{"formula": "AgInTe2O8", "sg": "C2/m", "case": "+3% biaxial strain in the (001) plane", "xc": "PET-MAD-S 1.6 (machine-learned potential)", "remark": "doubtful: it relaxed to a cell whose proportions differ from the given one's by over 8%; without LO-TO splitting", "ω_max(Γ) [cm^-1]": 814}
{"formula": "InAl2PAs2", "sg": "Imm2, No. 44", "case": "under 1 GPa", "xc": "PBEsol", "remark": "without LO-TO splitting", "ω_max(Γ) [cm^-1]": 433}
{"formula": "Pb2HgO2I2", "sg": "C2/m", "xc": "rVV10", "remark": "without LO-TO splitting", "ω_max(Γ) [cm^-1]": 467}
{"formula": "Sc2SbSe", "sg": "P4/mmm, No. 123", "case": "using the In2SbSe cell parameters", "xc": "LDA", "remark": "without LO-TO splitting", "ω_max(Γ) [cm^-1]": 202}
{"formula": "MoCl3", "sg": "R-3c", "xc": "HSE06", "remark": "without LO-TO splitting", "ω_max(Γ) [cm^-1]": 347}
{"formula": "CaSn2S3", "sg": "I4/mmm, No. 139", "xc": "PBEsol", "remark": "without LO-TO splitting", "ω_max(Γ) [cm^-1]": 218}
{"formula": "SrSnHgO2Br2", "sg": "Cm, No. 8", "xc": "MACE-MPA-0 (machine-learned potential)", "remark": "without LO-TO splitting", "ω_max(Γ) [cm^-1]": 495}
{"formula": "Co2HfSi2", "sg": "I4/mmm, No. 139", "xc": "PBEsol", "remark": "without LO-TO splitting", "ω_max(Γ) [cm^-1]": 534}